antipolar orthorhombic (Pbca) ZrO2 doped with 6.25 cat.% Er, charge-compensated by oxygen vacancies on 1.56% of the O sites (clamped to the polar phase's (111) plane at 0% biaxial strain, in its own lowest orientation, one quasi-random Zr30Er2O63 cell) was studied in GGA-PBEsol (remark: not checked against measurements), where its shortest edge length of the pseudo-cubic unit cell equals 5.042 Å, its intermediate pseudocubic lattice parameter equals 5.102 Å and its largest of the three pseudocubic cell lengths equals 5.257 Å. The F–vacancy complex in hexagonal Os (space group P63/mmc, no. 194) (vacancies in equilibrium, under 1 bar of F2, if no compound forms) was studied in PBEsol on rescaled r²SCAN geometries (remark: not checked against measurements), where its log₁₀ solubility of F (F/host atomic ratio) at 100 °C equals -48.3, its log₁₀ solubility of F (F/host atomic ratio) at 400 °C equals -28.5 and its log₁₀ solubility of F (F/host atomic ratio) at 800 °C equals -19.3. Zn6 cluster on freestanding monolayer MoS2 with one in 16 top S atoms missing (lowest heaped or upright form) was studied in r²SCAN+rVV10, where its minimum intra-cluster Zn-Zn bond length equals 2.46 Å, its d_min(S_surf) equals 2.42 Å, its cluster net charge from Bader analysis equals 1.30 e, its ms of the cluster (Hirshfeld, net) equals 0.0 μB and its adhesion energy from a single-point free-cluster reference at the supported geometry (positive if bound) equals 5.23 eV. Within HSE06 ΔSCF on r²SCAN geometries, an O atom (neighbours Ga at 1.88 Å (which has 4 O), Ga at 1.92 Å (4 O), In at 2.21 Å (5 O), In at 2.38 Å (5 O); 2.46 Å from the defect) at an O vacancy holding one H (charge +1; as H on metal; the missing O was bonded to 1 In, 2 Ga and 1 Zn; nearest metals Ga at 1.9 Å, In at 2.4 Å, Zn at 2.5 Å, Ga at 2.6 Å and Ga at 3.5 Å) in amorphous In-Ga-Zn oxide (In:Ga:Zn = 3:2:1) (remark: not checked against measurements; a learned potential made the glass; without the cell's charged background, about 0.2 eV higher per unit of positive charge) is found to have a XPS chemical shift ΔEb of the O 1s level relative to its mean in the defect-free film of 1.35 eV.